formula  case  theory  remark  result
cyclo[C(CH3)CH2CH2CH2CH2CH]* → cyclo[C(CH3)CH2CH2CH2CHCH]* + H* on Mo(110)  -  rev-vdW-DF2  not checked against measurements  ΔE_r (each adsorbed species calculated separately) -0.56 eV
a-InGaZnO4, surface OH number density = 6.9 per nm²  etch step HCl(g) → Cl (on 1 Ga) + H (on 1 O) (HCl splitting its H-Cl bond, starting over Zn and O), 1.16 nm² cell  HSE06-D3(BJ)//r2SCAN+rVV10  not checked against measurements; one patch of a glass that a learned potential made; the surface is metastable, as it has a lower form  reaction energy with the separated reactants as the zero of energy -1.08 eV
BPSG oxide with atomic ratios B/Si = 3/14 and P/Si = 2/14 (simulation cell Si28B6P4O75)  reaction Si-O + HF → Si-F + H-O of one molecule with one Si-O bond, at one 1.61 Å bond picked for a low product, with the attacked Si bonded to 4 O, and the leaving O to 1 B and 1 Si at an angle of 130° to the bond  PBE0-D3(BJ) on r2SCAN+rVV10 geometries  the same calculation in r2SCAN+rVV10 missed its lab check on reaction energies; the glass is a bond-switching model  net reaction energy E_rxn (reference: molecule in vacuum and empty glass matrix, negative values favorable) -0.60 eV
Ti(NH)Cl3*-to-Ti(HCl)NCl2* step over the N/Ti-terminated TiN(100) facet  -  rev-vdW-DF2  this method puts whole depositions too far uphill; a bond is so stretched that an adsorbate may be little more than its pieces  ΔE_r (each adsorbed species calculated separately) 2.29 eV
WOI4* → WOI3* + I* on the Si-terminated tetragonal WSi2(112) surface  -  optB88-vdW//rev-vdW-DF2  this method puts whole depositions too far uphill; the surface itself rearranges  ΔE_r (each adsorbed species calculated separately) -0.95 eV
4H-polytype SiC, (0001) surface with bilayer steps, remaining dangling bonds terminated by H  reaction NH2* → NH* + H* (decomposition of an adsorbed fragment; the group's H moves to a surface C atom that is two bonds from its site) at two neighbouring atoms of a step's edge (C-NH2 and bare C), 2.62 nm² cell  r2SCAN+rVV10  not checked against measurements; the reference surface relaxed to a lower form  net energy change on reaction, ΔE -0.36 eV
Si(100) 2×1 with both atoms of every dimer bearing one H  etch step (*Si)2(*SiH)SiH + F(g) → (*Si)2(*SiH)Si• + HF(g) (F• taking H), 1.18 nm² cell  HSE06-D3(BJ)//r2SCAN+rVV10 with a ωB97M-V cluster correction  not checked against measurements  ΔE (separated reactants → separated products) -2.41 eV; energy of the adsorbed product state with respect to the separated reactants -2.52 eV; energy of the desorbed gaseous product relative to its adsorbed state 0.11 eV
Br-covered Rh(111) (4.0 Br atoms per nm² on the terrace)  etch step *RhBr2 + *Br → RhBr3(g) (the Rh is an adatom, and takes Br from the terrace), 0.99 nm² cell  rev-vdW-DF2//r2SCAN+rVV10  not checked against measurements; its electronic state is in doubt; r2SCAN+rVV10's magnetism here may be an artefact  ΔE_r to the lowest-energy adsorbed product found -0.19 eV
the reaction H2O* + Cl* → HCl* + OH* on Al-terminated θ-CuAl2(001)  -  RPBE//rev-vdW-DF2  not checked against measurements  ΔE_r (each adsorbed species calculated separately) 0.50 eV
H atom transfer from adsorbed CH3NH to the Si-terminated NiSi2(111) surface, leaving CH2NH*  -  optB88-vdW//rev-vdW-DF2  not checked against measurements  ΔE_r (each adsorbed species calculated separately) 0.62 eV
HCO(ads) → CO(ads) + H(ads) on CoAl(110) with mixed Al/Co termination  -  r2SCAN+rVV10//rev-vdW-DF2  not checked against measurements; the slab's lower magnetic state isn't used  ΔE_r (each adsorbed species calculated separately) -1.18 eV
non-crystalline SiO2 with 4.1 surface OH groups per square nanometer  reaction O-H* + HfI4 → O-HfI3* + HI at a full inhibitor layer of acetic acid (bound by AcOH + OH* → C2H3O2* + H2O; 3.4 per nm²), less one molecule per cell,, 1.45 nm² cell  HSE06-D3(BJ)//r2SCAN+rVV10  not checked against measurements; one patch of a glass that a learned potential made; the separated products may be too high; the slab has a lower form  reaction energy between isolated reactants and isolated products -1.07 eV
AlHCl_ad → AlCl_ad + H_ad on Al-terminated γ-TiAl (110)  -  r2SCAN+rVV10//rev-vdW-DF2  this method puts whole depositions too far uphill; the slab's lower magnetic state isn't used  ΔE_r (each adsorbed species calculated separately) -0.55 eV
formation of CH3CHC* and H* from adsorbed CH3CH2C on (010)-oriented ScSi with Sc/Si surface termination (Miller indices for c < a < b)  -  RPBE//rev-vdW-DF2  not checked against measurements; the program warned about an electronic state  ΔE_r (each adsorbed species calculated separately) 0.02 eV
reaction W((CH3)3CN)2(N(CH3)2)2* + O* → W(CH3C(CH2)(CH3)N)((CH3)3CN)(N(CH3)2)2* + OH* on W(110)  -  RPBE//rev-vdW-DF2  this method puts whole depositions too far uphill  ΔE_r (each adsorbed species calculated separately) 0.75 eV
hydroxylated monoclinic ZrO2(-111), with 4.5 bridging OH per nm²  reaction butanal → butanal* (bound by its C and its O), 1.33 nm² cell  ωB97M-V//r2SCAN+rVV10  not checked against measurements  energy change of reaction from isolated reactants to adsorbed products -1.16 eV
clean Cu(111) surface  reaction CF3C2H4SH → C3H4F3S* + H* (by S-H scission), 0.88 nm² cell  rev-vdW-DF2//r2SCAN+rVV10  not checked against measurements  ΔE_r for forming the adsorbed products from the non-interacting reactants, with the surface annealed -1.31 eV
amorphous WO3 with 4.1 OH per nm² (a model of tungsten's native oxide)  reaction C3H9Si* + H2 → C3H10Si + H* at a full inhibitor layer of (dimethylamino)trimethylsilane (bound by SiMe3(NMe2) + H* → SiC3H9* + C2H7N; 2.7 per nm²), 1.46 nm² cell  optB88-vdW//r2SCAN+rVV10  r2SCAN+rVV10 missed its lab check on layers' densities and losses; one patch of a glass that a learned potential made  energy change of reaction from isolated reactants to adsorbed products 1.15 eV; reaction energy between isolated reactants and isolated products 1.70 eV; energy cost of desorbing the volatile by-product 0.55 eV
amorphous HfO2 with 6.7 OH per nm²  reaction O-H* + HfCp(NMe2)3 → O-Hf(C5H5)(NMe2)2* + HNMe2 (HfCp(NMe2)3 = (cyclopentadienyl)tris(dimethylamido)hafnium) at a full inhibitor layer of butanethiol (bound by BuSH + OH* → C4H9S* + H2O; 3.3 per nm²), less one molecule per cell,, 1.19 nm² cell  r2SCAN+rVV10  not checked against measurements; one patch of a glass that a learned potential made  energy change of reaction from isolated reactants to adsorbed products -1.15 eV
reaction TiBr4* + Si* → TiBr3* + SiBr* on Si-terminated C49-TiSi2(021) (axes a < c < b)  -  optB88-vdW//rev-vdW-DF2  this method puts whole depositions too far uphill; the surface itself rearranges  ΔE_r (each adsorbed species calculated separately) -1.14 eV
reaction Mo(N(CH3)2)3* → Mo(N(CH3)2)2* + N(CH3)2* on Si-terminated tetragonal MoSi2(112)  -  RPBE//rev-vdW-DF2  this method puts whole depositions too far uphill  ΔE_r (each adsorbed species calculated separately) -1.45 eV
reaction Co(NO)* → Co* + NO* on Si-terminated CoSi2(111)  -  RPBE//rev-vdW-DF2  this method puts whole depositions too far uphill  ΔE_r (each adsorbed species calculated separately) 1.38 eV
reaction Rh(Me-amd)(CO)* → Rh(Me-amd)* + CO* on Si-terminated MnP-type RhSi(011) (axes b < a < c)  Me-amd: N,N'-dimethylacetamidinate  optB88-vdW//rev-vdW-DF2  this method puts whole depositions too far uphill  ΔE_r (each adsorbed species calculated separately) 0.54 eV
bare Ru(0001)  reaction Ru(EtCp)(dmpd) → C14H19Ru* + H* (by C-H scission; Ru(EtCp)(dmpd) = (2,4-dimethylpentadienyl)(ethylcyclopentadienyl)ruthenium) at a full inhibitor layer of trimethoxy(propyl)silane (bound by Si(nPr)(OMe)3 → SiC6H15O3* + ½ H2; 1.9 per nm²), 1.57 nm² cell  r2SCAN+rVV10  not checked against measurements; a product has no bond to the surface, and might desorb  energy change of reaction from isolated reactants to adsorbed products 0.53 eV